DFT results

## Ga2CS (I-42d), on the lattice of Al2CS
DFT-r2SCAN results
εs: 11.6

## hexagonal BaMg₃Se₄ (P6₃/mmc, hexagonal)
DFT-PBEsol results
εs: 17.9

## tetragonal Fr₂K₂OCl₂ (I4/mmm, tetragonal)
DFT-PBEsol results
remark: doubtful
εs: 9.8

## tetragonal ordered Mg₀.₅Cd₀.₂₅Zn₀.₂₅Te (P-4m2, tetragonal), +2% biaxial strain in the (110) plane
DFT-r2SCAN results
εs: 9.1

## NaAuCdSiS2Se2 (P1)
DFT-r2SCAN results
εs: 9.2

## Mg5S3SeTe (Imm2), at 2 GPa
DFT-r2SCAN results
εs: 6.5

## monoclinic ordered K₀.₅Li₀.₅TlO (Cm, monoclinic)
DFT-PBEsol results
εs: 10.5

## rhombohedral thallium(I) nitrate (TlNO₃) (R3m, rhombohedral)
DFT-PBEsol results
εs: 10.5
observed: TlNO3 (Pnma): static permittivity 16.5

## tetragonal Cs₂GeCl₅I (I4mm, tetragonal)
r2SCAN+D3(BJ) results
εs: 6.1

## orthorhombic ordered FrNa₃Te₁.₅Se₀.₅ (Fmm2, orthorhombic)
DFT-r2SCAN results
εs: 8.2

## rhombohedral Li₅HF₄ (R-3m, rhombohedral)
DFT-PBEsol results
εs: 9.9

## orthorhombic Ba₃SnS₄ (Pmm2, orthorhombic), at 4 GPa
DFT-PBEsol results
remark: doubtful
εs: 17.9

## monoclinic ordered CoPSe₀.₅S₀.₅ (P2₁, monoclinic)
DFT-PBEsol results
εs: 28.8

## FrGaO2 (I-42d), -3.6% biaxial strain in the (001) plane, other dimensions held
DFT-PBEsol results
εs: 12.9

## wurtz-stannite Ag₂CdSiS₄, -1.2% biaxial strain in the (010) plane
DFT-r2SCAN results
εs: 8.7

## LiBSe2 (I-42d)
DFT-r2SCAN results
εs: 7.9